* trigonal Al2SeS (P-3m1), nanosheet, 3 layers: r2SCAN electron affinity 4.11 eV
* (11-20) ferroelectric lithium niobate surface, 5.1 Å film: PBEsol electron affinity 3.05 eV; vs expt.: LiNbO3 (R3c): electron affinity 1.5 eV